CuSbSe (Pnma) by PBEsol => G_H 21.55 GPa, E_VRH 57.74 GPa, ν_H 0.340, polycrystalline P-wave velocity 3.830 km s⁻¹, polycrystalline transverse sound velocity 1.888 km s⁻¹, Debye temperature from elastic constants 218.2 K
ZnAlAsS (R3m), ε_biax = +1% in the (10-10) plane by r2SCAN (remark: without LO-TO splitting) => highest optical phonon frequency at Γ 400 cm⁻¹
ordered FeAl1.5Ga0.5 (C2), ε_biax = -1% in the (001) plane by HSE06 => theoretical smallest valence-to-conduction band gap at the same k-point 1.163 eV, elastic strain energy 2.738 meV/atom, average of the two in-plane principal stresses (tension taken as positive) -3.615 GPa
WC-type MoN (P-6m2), +2.25% shear deformation between [1-100] and [11-20] by HSE06 => D(E) averaged from about 0.2 eV below to about 0.2 eV above E_F 0.441 states/eV per atom, mean Fermi speed 7.741 10⁵ m/s, elastic strain energy 3.784 meV/atom, shear component of the stress tensor 5.517 GPa
Ba2Pb2P2O (I4/mmm) by LDA => theoretical energy gap 0.00 eV
Ba2CaPbTe4 (P2/m) by LDA => V/N 35.8 Å³ per atom
Ta2NbRu (P4/mmm) by SCAN => theoretical energy gap 0.00 eV
CdGa2O4 (P-42m) by AFQMC => cohesion energy 4.343 eV per atom